[ωB97M-V//ωB97X-D3(BJ)] gas-phase dissociation GaMe3(OMe2)⁻ (in loosely held pieces) → GaMe2(OMe2) + CH3⁻ (remark: not checked against measurements; the ion is at best metastable; a dipole-bound anion wouldn't show in this basis): dissociation energy at 0 K = 2.75 eV
[ωB97M-V//ωB97X-D3(BJ)] the gas-phase dissociation Zn(OH)⁺ → Zn + OH⁺ (remark: not checked against measurements): dissociation energy at 0 K = 6.08 eV